TiSi2 (Cmcm), free-standing 4.28 nm thick (010) film, 31 atomic layers, both faces Si-terminated and cut 1.99 Å above the next Ti layer, 300 K, current along [001] by PBEsol on rescaled r2SCAN geometries (remark: not checked against measurements) => ballistic conductance per width (Fermi level shifted by -0.2 eV) 23.0 G₀/nm, ballistic conductance per width (Fermi level shifted by -0.1 eV) 22.6 G₀/nm, ballistic conductance per width (Fermi level shifted by +0.1 eV) 21.8 G₀/nm, ballistic conductance per width (Fermi level shifted by +0.2 eV) 21.6 G₀/nm